First-principles data

| Crystal | Symmetry | Method | Bulk modulus K [GPa] |
|---|---|---|---|
| K2OsMoO6 | P4/mmm | PBE | 189 |
| triclinic ordered Mg$_{0.75}$Cd$_{0.25}$Ge$_{0.5}$Si$_{0.5}$N$_{2}$ | No. 1 | PET-OMat-S (machine-learned potential) | 154 |